Computed values

Calculations on Ir₃Ru₃V₂ [R3̄m] (superlattice with a 1 + 1 repeat) with SOGGA yield an electronic density of states near the Fermi level (within about 0.4 eV) of 0.808 states/eV per atom.

With DFT-r2SCAN, we obtain for CoFeGe₂Mn₄ [P4̄m2] (superlattice with a 1 + 1 repeat) (remark: doubtful: the average over energy may be far from the value at the Fermi level itself, and can even change the other way) a spin polarisation of the electronic states near the Fermi level of -6.95 %.

With DFT-PBEsol, we obtain for FeIrLa₂Pd₂Sb₄ [P4mm] (superlattice with a 1 + 1 repeat) a ΔHf of -0.76 eV atom⁻¹.

Calculations on AlGa₂Ir₂Y₂ [Cm] with DFT-HSE06 (remark: doubtful: it includes the strain energy of another functional's geometry) yield a ΔHf of -0.95 eV atom⁻¹.